Computed values

Task: estimate the HSE06+rVV10 on r²SCAN+rVV10 geometries result for Co single atom + V_Te(top) + V_Te(bottom), same column, in free-standing 1H-MoTe2 monolayer (remark: not checked against measurements; assumes that the spin changes freely; leaving the opening costs more).
Answer: penetration barrier through the sheet from the landing site 0.89 eV

Q: What does DD-RSH-CAM give for interstitial Mo in ZnTe (remark: a lower state may be missing; this method missed its lab check on levels)?
A: The ZPL energy for electron capture by the +2 charge state is 1.77 eV, the lattice relaxation energy for electron capture by the +2 charge state is 0.30 eV, the average vibrational quantum for electron capture by a centre of charge +2 is 16 meV, the lower bound to the Huang-Rhys S factor for electron capture at a centre in charge state +2 is 18.6, the classical energy barrier to non-radiative electron capture by the defect in charge state +2 is 1.77 eV and the photoluminescence peak energy for radiative recombination of a conduction-band electron with the defect in charge state +2 is 1.47 eV.

Q: What does rev-vdW-DF2 give for the CH2N(CH)CH2 adsorbate on Pt(111)?
A: The q_ads (Bader) is 0.10 e, the change in work function due to adsorption of one adsorbate per 1.29 nm² is -0.85 eV and the highest unscaled harmonic adsorbate frequency ω_max is 3084 cm-1.

Q: What does a collision-limit estimate on ωB97M(2)//PBE0-D3(BJ) give for the gas-phase reaction SiCl3(OAc) → SiCl3 + OAc (remark: not checked against measurements)?
A: The log10(k∞,max/s⁻¹) at 200 °C is -34.2, the log10(k∞,max/s⁻¹) at 300 °C is -24.8 and the log10(k∞,max/s⁻¹) at 400 °C is -18.2.

Task: estimate the rev-vdW-DF2 result for the conversion of adsorbed Ru(CO)4 and adsorbed oxygen into adsorbed Ru(CO)3 and adsorbed CO2 on Ru(0001) (remark: this method puts whole depositions too far uphill).
Answer: energy change of the surface reaction, each species adsorbed on its own 0.90 eV

Task: estimate the PBE0-D3(BJ)//ωB97X-D3(BJ) result for the gas-phase dissociative electron attachment e⁻ + Ga(SiMe3)Cl2 → GaCl2⁻ + SiMe3 (remark: not checked against measurements).
Answer: thermodynamic threshold (T = 0 K) 0.08 eV

Q: What does r²SCAN+rVV10 give for bis(cyclopentadienyl)ruthenium adsorbed on clean tungsten (110) surface (1.13 nm² cell) (remark: crowded by its periodic images; the adsorbed molecule has a nearly broken bond)?
A: The dipole moment change per cell upon adsorption (positive end outward = positive) is 0.95 e Å, the adsorption-induced work function change is -1.53 eV, the ΔZPE for adsorption is -0.31 eV and the harmonic-limit adsorption entropy at 250 °C, 1 bar is -193 J/(mol K).

Q: What does ωB97X-D3(BJ) give for the pre-reaction complex of the gas-phase ligand exchange NbF5 + Al(C2H5)3 → Nb(C2H5)F4 + Al(C2H5)2F (singlet)?
A: The Nb-F bond length (bond that breaks during the reaction) is 1.94 Å, the Mayer bond order (MBO) of the Nb–F bond cleaved during the reaction is 0.64, the Al-C bond length (bond that breaks during the reaction) is 1.99 Å, the Mayer bond order (MBO) of the Al–C bond cleaved during the reaction is 0.95, the Nb-C internuclear distance for the bond formed in going from reactants to products is 3.69 Å and the niobium-carbon bond order from Mayer analysis for the bond that the reaction forms is 0.00.